Calculated properties

According to r2SCAN+rVV10, the band of the antisymmetric N-H stretch of weakly hydrogen-bonded NH2 bonded to two Mo (one mode per cell) at the reacting site after the step NH3 → NH2* + H* (NH3 dissociates at a bond to H) on half a monolayer of O in threefold-hollow sites on Mo(110), 2×1 (cell area 1.1 nm²) (remark: such values missed their lab check in r2SCAN+rVV10; the product may have lower forms; rough for a hydrogen-bonded group) has an anharmonic wavenumber (Morse estimate) of 3307 cm-1.

At the r2SCAN+rVV10 level, the band of the O-H stretch of hydrogen-bonded OH bonded to two Zr (3 modes per cell) at the reacting site before the step O-H* + SiMe3(NMe2) → O-SiMe3* + HNMe2 on hydroxylated monoclinic ZrO2(001) slab carrying 7.5 bridging OH groups per square nanometer (cell area 1.1 nm²) (remark: such values missed their lab check in r2SCAN+rVV10; rough for a hydrogen-bonded group) shows an anharmonic wavenumber (Morse estimate) of 3328 cm-1.

At the r2SCAN+rVV10 level, the band of the N-H stretch of weakly hydrogen-bonded NH bonded to two Si (one mode per cell) at the reacting site after the step N-H* + SiHCl3 → N-SiHCl2* + HCl on (0001) face of beta-Si3N4 carrying 6.0 NH2 sites and 6.0 NH sites per nm² (cell area 1.5 nm²) (remark: such values missed their lab check in r2SCAN+rVV10; the product may have lower forms; rough for a hydrogen-bonded group) shows an anharmonic wavenumber (Morse estimate) of 3315 cm-1.

At the r2SCAN+rVV10 level, the band of the O-H stretch of hydrogen-bonded OH bonded to Hf and Si (one mode per cell) at the reacting site before the step O-HfCl3* + Me2NNH2 → O-HfCl2(NHNMe2)* + HCl (earlier: HfCl4 binds at O-H and loses Cl as HCl) on α-cristobalite SiO2(101) with 4.9 single silanols per nm² (1.6 nm² cell) (remark: such values missed their lab check in r2SCAN+rVV10; rough for a hydrogen-bonded group) shows an anharmonic wavenumber (Morse estimate) of 3326 cm-1.